DFT results

We ran DFT (r2SCAN) on Ba2IrO4 (I4/mmm) (+2% biaxial strain in the (001) plane, other dimensions held) and found that its density of states within about 0.2 eV of the Fermi level is 0.559 states/eV per atom, its energy relative to the unstrained cell is 12.48 meV/atom and its mean in-plane stress, positive in tension is 6.039 GPa. We ran r2SCAN+D3(BJ) on Hf2PtS2Se4 (Cm, no. 8) (-1% uniaxial strain parallel to [001]) (remark: doubtful) and found that its hole mass (harmonic mean over directions) is 0.422 m_e. When iron(III) antimonate (FeSbO4) (I41md, no. 109) (FM spin arrangement) is calculated with DFT (PBEsol), the magnetic moment is 0.48 μB/atom. When Gd2Cu2In (P4/mbm, no. 127) is calculated with HSE12s, the calculated band gap is 0.00 eV.